Simulation summary

* otherwise H-covered Ge(001)-2×1, band of the antisymmetric Ge-H stretch of GeH3 bonded to Ge (4 modes per cell) at the reacting site after the step Ge2H6(g) → GeH3* + GeH3* (at the two atoms of one dimer (bare Ge and bare Ge)), 2.6 nm² cell: rev-vdW-DF2 (remark: the product may have lower forms) bond length averaged over the stretching bonds 1.542 Å
* Pd(111) with 1.0×10¹⁴ cm⁻² Br adsorbed on the terrace, etch step *PdBr + *Br → PdBr2(g) (the Pd is an adatom, and takes Br from the terrace), 1.05 nm² cell: RPBE//r²SCAN+rVV10 (remark: not checked against measurements; a higher saddle may lie on the way; another form of the site takes a further ligand with no barrier; its electronic state is in doubt; the saddle may be that of another motion) energy barrier 0.12 eV, reverse barrier from the adsorbed products 0.23 eV